Calculated properties

In_Zn (next to 6 Pd and 8 Zn) in rhombohedral Pd₂Zn₃ (R-3m) (1 out of 21) was studied in r2SCAN+SOC, where its substitution energy equals 0.2 eV.
Ga_Y in orthorhombic AlN₂Y (Pna2₁) (1 out of 8) was studied in PET-OMat-S (machine-learned potential), where its substitution energy equals 2.4 eV.
Vanadium replacing tantalum in monoclinic calcium pyrotantalate (C2/m) (1 out of 6) was studied in r2SCAN+rVV10, where its substitution energy equals 1.6 eV.
Within MACE-MPA-0 (machine-learned potential), Mn_V in hexagonal ordered VCl₁.₅Br₁.₅ (P-62m) (1 out of 6) (remark: doubtful: it includes the strain energy of another functional's geometry) is found to have a substitution energy of 0.9 eV.
Within r2SCAN+D3(BJ)-ATM, Cu_Pd in rhombohedral Bi₂O₆PdSr (R3) (1 out of 4) (remark: doubtful: the cells may differ in a second way, such as a distortion that only some of them made, so their differences needn't come from the stated change) is found to have a substitution energy of 0.2 eV.
Within DFT-PBEsol, Ag substituting for Sc (15-fold site) in Sc5Ge3 (P63/mcm) (1 in 20) is found to have a substitution energy of 1.8 eV.
Ag_Cd in rhombohedral CdInSSb (R3m) (1 out of 7) was studied in GAM (remark: doubtful), where its substitution energy equals 0.7 eV.
Zn_Ag in orthorhombic Ag₂Ba₅Sn (Fmmm) (1 out of 8) was studied in DFT-PBEsol, where its substitution energy equals 0.3 eV.